Computed values

According to HSE06-D3(BJ)//r²SCAN+rVV10, the reaction H(g) + H* → H2(g) (abstraction by a radical) at a surface Si atom on H-covered Si(001)-2×1, strained by +3.0% in its plane (2.51 nm² cell) (remark: not checked against measurements) has a reaction energy (from the separated reactants to the separated products) of -1.11 eV, a reaction energy (from the separated reactants to the adsorbed products, before desorption) of -1.15 eV and a desorption energy of the gaseous product of 0.04 eV.

At the r²SCAN+rVV10//rev-vdW-DF2 level, the surface reaction BH2OC(CH3)(CHC(CH3)(O))_ads → acac_ads + BH2_ads on Ni(111) (acac: acetylacetonate) (remark: not checked against measurements) shows a reaction energy (each species adsorbed separately) of 0.29 eV.

According to rev-vdW-DF2, PtCl2(CO)* → PtCl2* + CO* over the Si-terminated (011) facet of PtSi (b < a < c) (remark: this method puts whole depositions too far uphill) has a reaction energy (each species adsorbed separately) of 0.44 eV.

At the optB88-vdW//r²SCAN+rVV10 level, the reaction [C4H9O3P]H* + Hf(NMe2)4 → [C4H9O3P]Hf(NMe2)3* + HNMe2 (Hf(NMe2)4 = tetrakis(dimethylamido)hafnium) at a full inhibitor layer of butylphosphonic acid (bound by BuPO3H2 + OH* → PC4H10O3* + H2O; 4.7 per nm²) on amorphous Ta2O5 with 4.7 OH/nm² (1.27 nm² cell) (remark: not checked against measurements; one patch of a glass that a learned potential made; the slab has a lower form) shows a reaction energy (from the separated reactants to the adsorbed products) of 0.13 eV.

According to ωB97M-V//r²SCAN+rVV10, the reaction Si-H* + Hf(NMe2)4 → Si-Hf(NMe2)3* + HNMe2 (Hf(NMe2)4 = tetrakis(dimethylamido)hafnium) on Si0.5Ge0.5(100)(2×1) at 1 ML H coverage (one H on each dimer atom) (1.22 nm² cell) (remark: not checked against measurements; one random arrangement of the alloy) has a reaction energy (from the separated reactants to the adsorbed products) of -0.81 eV, a reaction energy (from the separated reactants to the separated products) of -0.24 eV and a desorption energy of the gaseous product of 0.57 eV.

According to HSE06-D3(BJ)//r²SCAN+rVV10, the reaction BH2* → BH* + H* (decomposition of an adsorbed fragment; the group's H moves to a surface Si atom that is three or more bonds from its site, and its B atom bonds to a surface Si atom that is two bonds from its site) at the two atoms of one dimer (Si-BH2 and Si-H) on otherwise clean Si(001)-2×1, with one C atom just under the site (2.36 nm² cell) (remark: not checked against measurements; the surface rearranged as it relaxed) has a reaction energy of -0.16 eV.

At the r²SCAN+rVV10 level, the reaction Ru(cymene)(chd) → C16H21Ru* + H* (by C-H scission; Ru(cymene)(chd) = (1,3-cyclohexadiene)(p-cymene)ruthenium) on bare (0001) face of ruthenium (1.01 nm² cell) (remark: not checked against measurements) shows a reaction energy (from the separated reactants to the adsorbed products) of -3.48 eV.

At the rev-vdW-DF2 on r²SCAN+rVV10 geometries level, the reaction Si-C + HCl → Si-Cl + H-C of one molecule with one Si-C bond in a-SiCN:H with 39 at.% H (modeled as Si36N22C28H54) (at one 1.92 Å bond picked for a low transition state, with the attacked Si bonded to 2 N and 2 C, and the leaving C to 1 H and 3 Si at angles of 93°, 102° and 146° to the bond) (remark: the same calculation in r2SCAN+rVV10 missed its lab check on reaction energies; the glass is a bond-switching model) shows a reaction energy (from the free gas and the empty glass, negative if favourable) of -0.88 eV.

At the ωB97M-V//r²SCAN+rVV10 level, the reaction [C2H3O2]* + Hf(NMe2)4 → NMe2* + [C2H3O2]Hf(NMe2)3 (Hf(NMe2)4 = tetrakis(dimethylamido)hafnium) at a full inhibitor layer of acetic acid (bound by AcOH + OH* → C2H3O2* + H2O; 0.7 per nm²) on methylated a-SiO2 slab modeling SiOCH, bearing 2.8 Si-CH3 groups and 1.4 OH groups per nm² (1.45 nm² cell) (remark: not checked against measurements; one patch of a glass that a learned potential made; the by-product is still bonded; the slab may have a lower form) shows a reaction energy (from the separated reactants to an intermediate that still holds the by-product) of -0.92 eV.

At the r²SCAN+rVV10 level, the reaction C4H10O3P* + H2O → BuPO3H2 + OH* at a full inhibitor layer of butylphosphonic acid (bound by BuPO3H2 + OH* → PC4H10O3* + H2O; 3.4 per nm²) on amorphous TiO2 with 4.1 OH/nm² (1.46 nm² cell) (remark: this method missed its lab check on layers' densities and losses; one patch of a glass that a learned potential made) shows a reaction energy (from the separated reactants to the adsorbed products) of 1.06 eV, a reaction energy (from the separated reactants to the separated products) of 1.60 eV and a desorption energy of the gaseous product of 0.54 eV.

At the optB88-vdW//rev-vdW-DF2 level, the reaction Ti(N(CH3)2)2Cl* → Ti(N(CH3)2)2* + Cl* on N/Ti-terminated TiN(100) (remark: this method puts whole depositions too far uphill) shows a reaction energy (each species adsorbed separately) of 0.72 eV.

According to r²SCAN+rVV10, the reaction C2F3O2* + H2O → CF3COOH + OH* at a full inhibitor layer of CF3COOH (bound by CF3COOH + NH2* → C2O2F3* + NH3; 3.4 per nm²) on amorphous Si3N4 with 4.3 NH2 and 4.3 NH per nm² (1.16 nm² cell) (remark: this method missed its lab check on layers' densities and losses; its edge-sharing tetrahedra may be unusually reactive; one patch of a glass that a learned potential made; the slab has a lower form) has a reaction energy (from the separated reactants to the adsorbed products) of -0.81 eV, a reaction energy (from the separated reactants to the separated products) of 0.01 eV and a desorption energy of the gaseous product of 0.82 eV.

According to r²SCAN+rVV10//rev-vdW-DF2, the reaction CH2NH* → CH2* + NH* on Si-terminated IrSi(011) (axes b < a < c) (remark: not checked against measurements) has a reaction energy (each species adsorbed separately) of 0.32 eV.

At the r²SCAN+rVV10//rev-vdW-DF2 level, the reaction AlH2(Me-amd)* → AlH(Me-amd)* + H* on Al-terminated RuAl(100) (Me-amd: N,N'-dimethylacetamidinate) (remark: this method puts whole depositions too far uphill) shows a reaction energy (each species adsorbed separately) of 0.91 eV.

At the r²SCAN+rVV10//rev-vdW-DF2 level, splitting of CH3OH* into CH3* and OH* on the (110) face of molybdenum with preadsorbed fluorine at 7.1 × 10¹⁴ cm⁻² (1.12 nm² cell) (remark: not checked against measurements; the layer rearranges into a higher form than its reference, and a lower one may exist) shows a reaction energy (each species adsorbed separately) of -1.60 eV.

At the optB88-vdW//rev-vdW-DF2 level, the reaction OH* → H* + O* on Si-terminated MnP-type RhSi(011) (axes b < a < c) (remark: not checked against measurements) shows a reaction energy (each species adsorbed separately) of 1.00 eV.

At the RPBE//rev-vdW-DF2 level, the surface reaction CH2CHC(ads) → CHCHC(ads) + H(ads) on the Mo/N-terminated (001) plane of β-Mo2N (remark: not checked against measurements; the program warned about an electronic state) shows a reaction energy (each species adsorbed separately) of 0.78 eV.

At the r²SCAN+rVV10//rev-vdW-DF2 level, CH2NC(CH3)NC(a) → CHNC(CH3)NC(a) + H(a) on the Ir(111) facet (remark: not checked against measurements) shows a reaction energy (each species adsorbed separately) of -0.20 eV.

According to rev-vdW-DF2 on r²SCAN+rVV10 geometries, the reaction Si-N + H2O → Si-OH + H-N of one molecule with one Si-N bond in a-SiOCN (11 at.% H, Si40O40N18C10H14 supercell) (at one 1.76 Å bond picked as typical, with the attacked Si bonded to 2 O and 2 N, and the leaving N to 3 Si at angles of 119° and 124° to the bond) (remark: the same calculation in r2SCAN+rVV10 missed its lab check on reaction energies; the glass is a bond-switching model; includes a lasting rearrangement of the glass) has a reaction energy (from the free gas and the empty glass, negative if favourable) of 0.49 eV.

According to optB88-vdW//rev-vdW-DF2, the CH3NH2* → CH3* + NH2* step on the Si-terminated ZrSi2(021) slab (bulk axes ordered c < a < b) (remark: not checked against measurements) has a reaction energy (each species adsorbed separately) of -1.77 eV.

At the rev-vdW-DF2 level, the reaction SiI3OC(CH3)(CHC(CH3)(O))* → SiI2OC(CH3)(CHC(CH3)(O))* + I* on Co/Si-terminated CoSi(100) (remark: not checked against measurements; a lower, chelated state may have been missed; an adsorbate has partly split) shows a reaction energy (each species adsorbed separately) of -1.61 eV.

According to RPBE//rev-vdW-DF2, the reaction CH3C(CH3)NH2* → CH3C(CH2)NH2* + H* on Rh(111) (remark: not checked against measurements) has a reaction energy (each species adsorbed separately) of -0.07 eV.

According to RPBE//rev-vdW-DF2, the reaction Ti(CH3CH(CH3)O)* + H* → Ti* + CH3CH(CH3)OH* on Al-terminated γ-TiAl(110) (remark: this method puts whole depositions too far uphill) has a reaction energy (each species adsorbed separately) of 1.61 eV.

According to r²SCAN on r²SCAN+rVV10 geometries, the reaction La-O + HF → La-F + H-O of one molecule with one La-O bond in amorphous La2Si2O7 (mean over 3 typical bonds) (remark: the same calculation in r2SCAN+rVV10 missed its lab check on reaction energies; a learned potential made the glass; the search is unsure in glasses with a metal; many such bonds gave no path) has a reaction energy (from the free gas and the empty glass, negative if favourable) of -0.57 eV.